| formula | system | functional | remark | log10 of the reactive sticking coefficient at 300 °C, neglecting site blocking by the layer |
|---|---|---|---|---|
| reaction HI* → H* + I* on Mo(110) precovered with 2.3 (Cp) per nm² | surface cell area 1.75 nm² | harmonic transition-state theory on rev-vdW-DF2 | this method missed its lab check on clean surfaces' barriers; any barrier to entering the layer is left out; the saddle is mainly another motion than the bond's breaking | 0.0 |
| elementary step Ru(dmbd)(CO)3* → Ru(CH3C(CH)C(CH2)CH3)(CO)3* + H* on CO-precovered Ru(0001) (3.8 CO/nm²) | 1.59 nm² cell, dmbd: 2,3-dimethylbutadiene | harmonic transition-state theory on r2SCAN+rVV10//rev-vdW-DF2 | the same calculation in rev-vdW-DF2 missed its lab check on clean surfaces' barriers; may be too fast, as any rise to the separated fragments isn't counted | 0.0 |